Si(001)-2×1 with H termination, neutral Bi atom on Si's site, A_cell = 2.36 nm² by r2SCAN+rVV10 -> Hirshfeld charge of the Bi atom (in the ninth atomic layer) 0.14 e, Hirshfeld charge of the Bi atom (in the top atomic layer, without that site's H) 0.12 e
gas-phase reaction GaBr3 + H2S → GaBr2(SH) + HBr by transition-state theory on r2SCAN-D4//PBE0-D3(BJ) (remark: not checked against measurements; the saddle lies below the separated products; the barrier from the reactants' complex may be much higher) -> log10 of the effective first-order rate constant in s⁻¹ for 100 Pa of coreactant at 200 °C 1.7, log10 of the effective first-order rate constant in s⁻¹ for 100 Pa of coreactant at 300 °C 1.8, log10 of the effective first-order rate constant in s⁻¹ for 100 Pa of coreactant at 400 °C 2.0
indium monophosphide (InP) (space group F-43m, cubic), 1/2[1-10](111) slip, on the shuffle plane, 3% out-of-plane compression, constant-stress work term included by LDA on r2SCAN geometries (remark: not checked against measurements) -> unstable stacking-fault energy, relaxed only along the normal 909 mJ/m²
elemental silicon (Si), substitutional Zn impurity next to Li in an interstitial position (Zn_{Si}–Li_{i}), spin magnetic moments of 1 and 0 μB in charge states 0 and -1, respectively by HISS (remark: such values missed their lab check) -> vertical luminescence energy for conduction-band electron capture, initial defect charge 0 0.83 eV, vertical photoionisation energy for electron release from charge state -1 1.19 eV, vertical luminescence energy for valence-band hole capture, initial defect charge -1 0.23 eV, E_opt (vertical), hole photoionization to the valence band from charge 0 0.59 eV
amorphous In2O3, O atom (bonded to 4 In; 2.38 Å from the defect) at an O vacancy holding two H (charge 0; as two H on metals; the missing O was bonded to 4 In; nearest metals In at 2.0 Å, In at 2.2 Å, In at 2.3 Å, In at 2.6 Å and In at 3.7 Å) by HSE06 on r2SCAN geometries (remark: such values missed their lab check; a learned potential made the glass) -> ¹⁷O C_Q -3.06 MHz
4H-SiC (space group P63mc), W on C's site, 4H polytype, hexagonal (h) C site, neutral, W relaxed off the site, like an interstitial beside a vacancy, averaged over directions by PBEsol (partly with r2SCAN force constants) + T-matrix and Boltzmann transport (remark: the same calculation in r2SCAN missed its lab check; from a small supercell, whose images affect the defect strongly) -> lattice thermal conductivity κL (300 K, 1e17 defects/cm³) 415 W m-1 K-1, κL at 300 K with 1 × 10¹⁸ defects/cm³ 364 W m-1 K-1, 300 K lattice thermal conductivity at a defect density of 1E19 cm-3 241 W m-1 K-1, kph (300 K, defect conc. 1e20 cm⁻³) 94.7 W m-1 K-1
model of the nitrided SiO2–4H-SiC(11-20) interface, C dangling bond (backed by three Si) (charge -1; 0.7 Å into the 4H-SiC from the interface; nearest its centre are C at 0.0 Å, Si at 1.8 Å and Si at 1.8 Å) in a stack by PBEsol on HSE06 geometries (remark: atoms' shifts narrowly missed their lab check; one small model of the interface) -> defect-induced initial-state ΔEB(C 1s) for one atom at a distance of 0.0 Å from the defect center -1.86 eV, defect-induced Si 2p BE shift without final-state effects (mean of 3 atoms 1.8 Å from the defect center) -0.93 eV, defect-induced initial-state ΔEB(O 1s) for one atom at a distance of 2.8 Å from the defect center -0.67 eV, defect-induced initial-state ΔEB(N 1s) for one atom at a distance of 3.0 Å from the defect center -0.64 eV, defect-induced initial-state ΔEB(O 1s) for one atom at a distance of 3.0 Å from the defect center -0.68 eV, defect-induced ΔEB(C 1s) (initial state, averaged over 3 atoms 3.0 Å from the defect center, lower of 2 distinct values there) -0.63 eV
BaPd2Sb2 (space group I4/mmm, tetragonal), at the r2SCAN equilibrium geometry by r²SCAN (remark: without dispersion, so weakly bound layers or chains may lie too far apart) -> specific Sharvin conductance, (001) plane 0.527 ×10¹⁵ S/m², specific Sharvin conductance, (100) plane 0.439 ×10¹⁵ S/m², specific Sharvin conductance, (110) plane 0.427 ×10¹⁵ S/m², specific Sharvin conductance, (101) plane 0.455 ×10¹⁵ S/m², specific Sharvin conductance, (111) plane 0.442 ×10¹⁵ S/m²
adsorbed Ti(CH3)Cl3 on N/Ti-terminated TiN(100) by rev-vdW-DF2 -> maximum Ti–Cl bond distance in the adsorbate 2.42 Å
isolated neutral Rb–Hg diatomic system, lowest state found, E(AB) − E(A) − E(B) by scalar-relativistic MP2 (remark: not checked against measurements) -> interatomic potential energy U(r) at r = 1.1 Å 167.9 eV, interatomic potential energy U(r) at r = 1.2 Å 110.8 eV, interatomic potential energy U(r) at r = 1.3 Å 74.55 eV, interatomic potential energy U(r) at r = 1.4 Å 50.99 eV, interatomic potential energy U(r) at r = 1.5 Å 35.41 eV, interatomic potential energy U(r) at r = 1.6 Å 24.96 eV
bare Ru(0001), reaction Ta(NMe2)5 → Ta(NMe2)4* + NMe2* (Ta(NMe2)5 = pentakis(dimethylamido)tantalum) at a full inhibitor layer of acetylacetone (enol) (bound by Hacac → C5H7O2* + ½ H2; 2.5 per nm²), less one molecule per cell,, 1.57 nm² cell, gas at 10 Pa by transition-state theory on r2SCAN+rVV10 (remark: not checked against measurements; a product has no bond to the surface, and might desorb; with estimated vibrations) -> log10(r_net / s⁻¹) per site at 150 °C, competing reactions neglected -25.5, log10(r_net / s⁻¹) per site at 250 °C, competing reactions neglected -21.9, log10(r_net / s⁻¹) per site at 350 °C, competing reactions neglected -19.9
hydroxylated α-cristobalite SiO2(101) (single silanols, 4.9 OH/nm²), Cl atom (bonded to Al; accepting an H bond from O; one of 2 alike) of intact adsorbed AlCl3, surface concentration Γ = 0.61 nm⁻² by r2SCAN on r2SCAN+rVV10 geometries -> net Bader charge of the chlorine atom in the ground state -0.80 e, final-state Bader charge of Cl, including the core-hole charge 0.03 e, Bader electrons gained by the adsorbate upon core-hole creation (overestimates the charge transfer) 0.08, highest minus lowest initial-state Cl 2p3/2 core-level shift (CLS) among like atoms 0.13 eV
wurtzite GaN (space group P63mc), Mg on Ga's site next to Sc on Ga's site, charge -1, Cs symmetry, local vibrational mode: the 3rd highest of 3, in a phonon gap by RPBE at r2SCAN's lattice (remark: its lab check passed, but had no case like this) -> harmonic frequency ω 361 cm-1
amorphous In-Ga-Zn-O (In:Ga:Zn = 4:1:1), O atom (bonded to 3 In and 1 Zn; 2.91 Å from the defect) at an O vacancy holding one H (charge +1; as H on metal; the missing O was bonded to 2 In and 1 Ga; nearest metals In at 2.0 Å, In at 2.2 Å, Ga at 2.9 Å, In at 3.3 Å and In at 3.9 Å) by r²SCAN (remark: such values missed their lab check; a learned potential made the glass; includes a lasting rearrangement of the glass) -> ¹⁷O C_Q 2.78 MHz, electric-field-gradient (EFG) asymmetry η 0.46
polar orthorhombic (Pca21) HfO2 with Cd on 6.25% of the cation sites and compensating vacancies on 3.12% of the O sites, stress-free, one quasi-random Hf30Cd2O62 cell, uniform polarization reversal through the tetragonal structure by LDA (remark: the same calculation in r2SCAN+rVV10 missed its lab check; the tetragonal structure is distorted; real films switch at far lower fields) -> Ec (intrinsic, max. path slope, forward) 16.4 MV/cm, ideal coercive field from the steepest point of the switching energy profile, backward 12.3 MV/cm
a-HfO2 (6.7 OH/nm²), C atom (bonded to 3 H and Si; one of 3 alike) of intact adsorbed SiHMe3, surface concentration Γ = 0.84 nm⁻² by r2SCAN+rVV10 (remark: one small patch, and a learned potential made the glass) -> C–H bond length 1.09 Å, C–Si bond length 1.86 Å, height h above the top non-H atom of the adsorbate-free slab -0.2 Å
gas-phase abstraction WH2Cp2 + OH → WHCp2 + H2O by PBE0-D3(BJ)//ωB97X-D3(BJ) (remark: the same calculation in ωB97M-V missed its lab check on transition metals' reaction enthalpies; strong spin-orbit coupling is left out) -> reaction enthalpy ΔHr (298 K) -181.9 kJ/mol
amorphous In-Ga-Zn-O (In:Ga:Zn = 1:2:1), O atom (bonded to 1 In and 2 Ga at 1.85 to 2.11 Å), defect-free quenched configuration #2 by LAK on r2SCAN geometries (remark: such values missed their lab check; a learned potential made the glass) -> ¹⁷O C_Q 5.59 MHz
clean (-111)-oriented monoclinic ZrO2 surface, surface Zr atom (bonded to 7 O; 1.4 Å below the adsorbate-free surface's top heavy atom) beside reacted ClF3 (split into ClF (on O and Zr) and 2 × F (on Zr)), surface concentration Γ = 0.75 nm⁻² by PBEsol ΔSCF on r2SCAN+rVV10 geometries (remark: its lab check passed, but had no case like this; other products may be lower; less sure for a transition metal in a compound) -> zirconium 3d5/2 core-electron binding energy shift (ΔCEBE) from the same level in the substrate 0.02 eV
Mo(110) with adsorbed SiOC(CH3)(CHC(CH3)(O)) by r2SCAN+rVV10//rev-vdW-DF2 (remark: the same calculation in rev-vdW-DF2 missed its lab check; some starts fell apart, so it may be short-lived) -> ΔEf [CH4(g)/H2O(g)/SiH4(g)/H2(g) reference] 2.51 eV
thermal ALD of TaSi2 on Si-terminated TaSi2(10-12) from TaCl5, then SiHCl3, then H2, doses: 10 Pa for 2 s then 100 Pa for 10 s then 100 Pa for 10 s, with 5 s purges by a mean-field microkinetic model on r2SCAN+rVV10//rev-vdW-DF2 (worse than guessing on published processes) (remark: this model missed its lab check; some by-products' volatility is assumed; saturation is unsure, as dense layers rebuild the surface; etching; that may be false, as this functional puts deposition too far uphill) -> net Si atom uptake per ALD cycle at 400 °C -0.64 atoms/nm², net Ta atom uptake per ALD cycle at 400 °C -0.32 atoms/nm²
perovskite CaTiO3 with 5 Hf for Ti in 8 formula units, one quasi-random cell, stress-free, space group P1, pseudocubic axes a ≤ b ≤ c by PBEsol (remark: the same calculation in r2SCAN+rVV10 missed its lab check; the cell is polar, so this may be a frozen ferroelectric's response) -> polar soft-mode frequency ωSM along a 185 cm-1, soft-mode frequency along the b axis 92 cm-1, soft-mode frequency ωs in the c direction 120 cm-1, soft-mode fraction of the ionic dielectric constant along a 0.22, relative contribution of the soft mode to the lattice dielectric constant along b 0.11, proportion of the ionic dielectric response along c arising from the soft phonon 0.09
amorphous Ga-Zn oxide (Ga:Zn = 1:5), O atom (bonded to 1 Ga and 2 Zn; 3.06 Å from the defect) at interstitial H (charge +1; as a hydroxyl; nearest metals Zn at 2.4 Å, Zn at 2.6 Å, Zn at 2.6 Å, Zn at 3.0 Å and Ga at 3.0 Å) by r²SCAN (remark: not checked against measurements; a learned potential made the glass; without the cell's charged background, about 0.2 eV higher per unit of positive charge; with the core hole its sign may differ) -> initial-state oxygen 1s core-electron binding energy minus its mean value in the film without defects -0.04 eV, defect-induced initial-state shift in the O 1s binding energy of the same atom 0.11 eV
rutile TiO2 with 2 Al for Ti and 1 O vacancy in 8 formula units, lowest arrangement found, (001) film at -2% biaxial strain, space group Cm, the ideal rutile cell's axes a ≤ b by LDA (remark: not checked against measurements) -> lattice parameter along the a axis 4.414 Å, b-axis length 4.414 Å, c 2.970 Å, V per formula unit 28.93 Å³, largest cell-angle deviation Δθ_max from 90° 1.7 degrees